Simulation summary

Calculations on SiO2 [P6_222, hexagonal] with r²SCAN (remark: doubtful: it includes the strain energy of another functional's geometry) yield a ΔE relative to Cmcm of -12.66 meV per atom.
With vdW-DF2, we obtain for B1 PbS a ΔE relative to Cmcm of -72.28 meV per atom.
With LDA (VWN), we obtain for hexagonal diamond Si [P63/mmc] (remark: doubtful: it includes the strain energy of another functional's geometry) a ΔE relative to Cmcm of -89.31 meV per atom.
Calculations on SrZrO3 [Imma, orthorhombic] with GGA-PBEsol yield a ΔE relative to Cmcm of -2.16 meV per atom.
Calculations on cubic TlI with r2SCAN+SOC (remark: doubtful: it includes the strain energy of another functional's geometry) yield a ΔE relative to Cmcm of 20.63 meV per atom.
With GGA-PBEsol, we obtain for NaOH [Pbcm, orthorhombic] a ΔE relative to Cmcm of -2.68 meV per atom.
Calculations on Ag2S [Cmcm, orthorhombic] (started as Cmc21) with MACE-MPA-0+D3(BJ) (machine-learned potential) yield a ΔE relative to Cmcm of 0.00 meV per atom.
With rVV10, we obtain for rock-salt PbSe [Fm-3m, cubic] (started as R3m) a ΔE relative to Cmcm of -52.39 meV per atom.
Calculations on CuSe [F-43m, cubic] with r²SCAN (remark: doubtful: it includes the strain energy of another functional's geometry) yield a ΔE relative to Cmcm of -3.09 meV per atom.
With GGA-PBE, we obtain for InI [F-43m, cubic] a ΔE relative to Cmcm of 98.48 meV per atom.
Calculations on MgTi2O5 [Cmc21] with GGA-PBE yield a ΔE relative to Cmcm of 21.74 meV per atom.
Calculations on NaCuO2 [Cmc21] with PBE+D3 (remark: doubtful: it includes the strain energy of another functional's geometry) yield a ΔE relative to Cmcm of 19.30 meV per atom.
With PW91, we obtain for ilmenite TiFeO3 [R-3] (remark: doubtful: it includes the strain energy of another functional's geometry) a ΔE relative to Cmcm of -139.6 meV per atom.
With SevenNet-l3i5+D3(BJ) (machine-learned potential), we obtain for LiTaO3 [Pnma, orthorhombic] a ΔE relative to Cmcm of -102.8 meV per atom.
With GGA-PBEsol, we obtain for AuO2 [P4_2/mnm, tetragonal] (remark: doubtful: it includes the strain energy of another functional's geometry) a ΔE relative to Cmcm of -110.3 meV per atom.
Calculations on HfSi2 [Fm-3m, cubic] with PET-MAD-S 1.6 (machine-learned potential) yield a ΔE relative to Cmcm of 828.3 meV per atom.
With WC, we obtain for MoO3-II (remark: doubtful: it includes the strain energy of another functional's geometry) a ΔE relative to Cmcm of -14.94 meV per atom.
Calculations on AgNbO3 [P4/mbm] with r²SCAN (remark: doubtful: it includes the strain energy of another functional's geometry) yield a ΔE relative to Cmcm of 3.61 meV per atom.
Calculations on orthorhombic GeS [Pnma] with LDA (VWN) (remark: doubtful: it includes the strain energy of another functional's geometry) yield a ΔE relative to Cmcm of -31.23 meV per atom.
Calculations on wurtzite HgS [P6_3mc, hexagonal] with PET-OMAD-S (machine-learned potential) (remark: doubtful: it includes the strain energy of another functional's geometry) yield a ΔE relative to Cmcm of -206.5 meV per atom.
Calculations on α-SnSe [Pnma] with r2SCAN+rVV10 yield a ΔE relative to Cmcm of -15.48 meV per atom.
With revTPSS, we obtain for perovskite CdVO3 (remark: doubtful: it includes the strain energy of another functional's geometry) a ΔE relative to Cmcm of -29.45 meV per atom.
With PBE+D3, we obtain for LiOH [R3m, rhombohedral] a ΔE relative to Cmcm of -10.31 meV per atom.
Calculations on HCrO2 [Pnma, orthorhombic] with r²SCAN (remark: doubtful) yield a ΔE relative to Cmcm of -38.97 meV per atom.
Calculations on CuO2 [P4_2/mnm, tetragonal] with GGA-PBEsol (remark: doubtful: it includes the strain energy of another functional's geometry) yield a ΔE relative to Cmcm of -40.15 meV per atom.
Calculations on BaCuO2 [Cmmm, orthorhombic] with r2SCAN+rVV10 (remark: doubtful: it includes the strain energy of another functional's geometry) yield a ΔE relative to Cmcm of 85.67 meV per atom.
Calculations on SrPbO3 [Imma, orthorhombic] with vdW-DF-cx (remark: doubtful: it includes the strain energy of another functional's geometry) yield a ΔE relative to Cmcm of 20.13 meV per atom.
Calculations on zinc-blende SnS with PET-MAD-S 1.6 (machine-learned potential) yield a ΔE relative to Cmcm of 361.3 meV per atom.
Calculations on scheelite-type BaWO4 [I4_1/a, tetragonal] with MACE-MPA-0 (machine-learned potential) yield a ΔE relative to Cmcm of -59.06 meV per atom.
Calculations on orthorhombic SrHfO3 [Pnma, orthorhombic] with MACE-MPA-0+D3(BJ) (machine-learned potential) yield a ΔE relative to Cmcm of -5.71 meV per atom.
Calculations on rhombohedral LaAlO3 with MACE-MPA-0+D3(BJ) (machine-learned potential) yield a ΔE relative to Cmcm of -66.62 meV per atom.
Calculations on SnTe [Pnma, orthorhombic] with GGA-PBE (remark: doubtful: it includes the strain energy of another functional's geometry) yield a ΔE relative to Cmcm of -4.66 meV per atom.